First-principles data

We ran DFT-PBEsol on In$_{4}$GaAs$_{5}$ [Imm2, orthorhombic] (-3% axial strain along [100] at fixed cross-section) and found that its E(ε) − E(0) is 8.042 meV/atom and its applied uniaxial stress (σ > 0 for tension) is -3.253 GPa.
We ran DFT-PBEsol on SrAg$_{6}$F$_{8}$ [R$\bar{3}$, rhombohedral] (ε_[1$\bar{1}$00] = +3%, uniaxial) and found that its E(ε) − E(0) is 0.584 meV/atom and its applied uniaxial stress (σ > 0 for tension) is 0.404 GPa.
We ran DFT-HSE06 on Mg$_{2}$Co$_{3}$Ga [R$\bar{3}$m, rhombohedral] (+2% (0001) biaxial strain) (remark: doubtful) and found that its E(ε) − E(0) is 8.268 meV/atom and its average in-plane normal stress (+ tensile, − compressive) is 4.129 GPa.
When AlSiCN [P3m1, trigonal] (-2.4% (0001) biaxial strain) is calculated with vdW-DF-cx, the E(ε) − E(0) is 20.57 meV/atom and the average in-plane normal stress (+ tensile, − compressive) is -13.54 GPa.
When ScIn$_{3}$GaN$_{5}$ [R3m, rhombohedral] (-1.5% (0001) biaxial strain) is calculated with DFT-r2SCAN, the E(ε) − E(0) is 6.134 meV/atom and the average in-plane normal stress (+ tensile, − compressive) is -4.599 GPa.
We ran spline MEAM (force field) on elemental silicon (Si) [C2/m, monoclinic] (+2% axial strain along [100] at fixed cross-section) and found that its E(ε) − E(0) is 3.842 meV/atom and its applied uniaxial stress (σ > 0 for tension) is 3.074 GPa.
We ran DFT-PBEsol on YCd2SbO6 [R3] (+0.75% shear strain between [0001] and [11-20]) and found that its E(ε) − E(0) is 0.162 meV/atom and its shear stress component is 0.529 GPa.
We ran DFT-PBEsol on MoSiGe [P3212] (-0.75% biaxial strain in the (0001) plane) and found that its E(ε) − E(0) is 1.905 meV/atom and its average in-plane normal stress (+ tensile, − compressive) is -2.955 GPa.
When Al$_{3}$P$_{2}$As [I$\bar{4}$m2, tetragonal] (+2% (001) biaxial strain) is calculated with PET-OMAD-S+D3(BJ) (machine-learned potential), the E(ε) − E(0) is 5.442 meV/atom and the average in-plane normal stress (+ tensile, − compressive) is 2.090 GPa.
We ran DFT-r2SCAN on In$_{3}$Al$_{2}$Sb$_{2}$As$_{3}$ [R3m, rhombohedral] (ε_[1$\bar{1}$00] = +2%, uniaxial) and found that its E(ε) − E(0) is 2.696 meV/atom and its applied uniaxial stress (σ > 0 for tension) is 1.505 GPa.
When Sb$_{3}$AlNAs$_{3}$ [Cm, monoclinic] (+3% (001) biaxial strain, out-of-plane dimension fixed) is calculated with DFT (LDA), the E(ε) − E(0) is 12.11 meV/atom and the average in-plane normal stress (+ tensile, − compressive) is 2.530 GPa.
When strontium dioxide (SrO$_{2}$) [Cmcm, orthorhombic] (+2% (001) biaxial strain, out-of-plane dimension fixed) is calculated with OFR2, the E(ε) − E(0) is 5.457 meV/atom and the average in-plane normal stress (+ tensile, − compressive) is 2.621 GPa.